First-principles data

monoclinic hafnium oxide (space group P21/c), substitutional vanadium impurity at the Hf site, charge +2, spin 1/2, about C1 symmetry, nucleus: V with 6 O at 1.73 to 2.25 Å, part of the defect, 2.85 Å from the atom with the most spin / HSE06 hybrid DFT (remark: transition-metal guests' couplings missed their lab check; a lower, rearranged state exists) / smallest-magnitude principal value of the ⁵¹V hyperfine tensor -2.09 MHz / A(⁵¹V) principal value (second largest in magnitude) -4.02 MHz / principal ⁵¹V hyperfine coupling constant of largest magnitude -5.33 MHz / core part of the ⁵¹V Fermi-contact hyperfine constant AFC 5.13 MHz
hafnon (hafnium silicate), substitutional vanadium impurity at the Hf site, charge 0, spin 1/2, about D2d symmetry, nucleus: V with 8 O at 2.05 to 2.17 Å, part of the defect and with the most spin / HSE06 hybrid DFT (remark: transition-metal guests' couplings missed their lab check; the orbital term is left out, and may be large) / smallest-magnitude principal value of the ⁵¹V hyperfine tensor -39.3 MHz / A(⁵¹V) principal value (second largest in magnitude) -39.3 MHz / principal ⁵¹V hyperfine coupling constant of largest magnitude -372 MHz / core part of the ⁵¹V Fermi-contact hyperfine constant AFC -274 MHz
4H-silicon carbide, defect pair of a substitutional Cl impurity at the C site and a substitutional vanadium impurity at the Si site, 4H polytype, charge +3, spin 1/2, on the quasi-cubic site of C and the quasi-cubic site of Si, about Cs symmetry, nucleus: V with 4 C at 1.88 to 2.22 Å, 1 Cl at 2.47 Å and 3 Si at 2.57 to 2.62 Å, part of the defect and with the most spin / HSE06 hybrid DFT (remark: transition-metal guests' couplings missed their lab check; the orbital term is left out, and may be large) / smallest-magnitude principal value of the ⁵¹V hyperfine tensor -31.0 MHz / A(⁵¹V) principal value (second largest in magnitude) -31.5 MHz / principal ⁵¹V hyperfine coupling constant of largest magnitude -303 MHz / core part of the ⁵¹V Fermi-contact hyperfine constant AFC -237 MHz